DFT-r2SCAN run on amorphous phase of InGaZnO4 (270 K/ps quench), O atom (bonded to 1 In and 3 Ga; 2.96 Å from the defect) at interstitial H (charge -1; as H on metal; nearest metals Ga at 1.5 Å, Zn at 2.5 Å, In at 2.6 Å, Zn at 2.9 Å and In at 3.3 Å) (remark: such values missed their lab check; a learned potential made the glass; usually not the lowest form at this charge) finished: NQCC C_Q for ¹⁷O = 3.22 MHz, EFG tensor asymmetry = 0.81